First-principles data

- V2SrF6 (P-31m): HSE06 ion-clamped dielectric constant 2.18, refractive index n 1.48, optical anisotropy Δn 0.039, reflectance in the transparent region below the gap 0.037, electronic dipole polarizability 9.00 Å³ per formula unit